First-principles data

Formula, Symmetry, Method, Result
C17H14N4S, P21, r²SCAN+rVV10, DOS effective mass md* of the conduction band 4.7 m_e; conduction band effective density of states Nc at 300 K 2.6e+20 cm^-3; E_CB2 − E_CB1 0.05 eV; effective mass (holes) 2.1 m_e; mh* (DOS) 2.4 m_e; Nv at 300 K 9.6e+19 cm^-3
Rb3Pu(AsO4)2, C2/m, r2SCAN meta-GGA, DOS effective mass md* of the conduction band 22 m_e; conduction band effective density of states Nc at 300 K 2.5e+21 cm^-3; energy offset of the next same-spin conduction band 0.02 eV; mh* (DOS) 21 m_e; Nv at 300 K 2.4e+21 cm^-3; energy separation to the next valence band of the same spin 0.16 eV